Within r2SCAN+rVV10, the removal of one surface atom as CI4(g) on I-covered 4H-SiC(11-20) (bare starting surface, 7.5 I nm⁻²) (1.07 nm² cell) (remark: not checked against measurements; an upper bound) is found to have a removal energy (at the easiest site found, with any ligands taken from the surface) of 5.52 eV.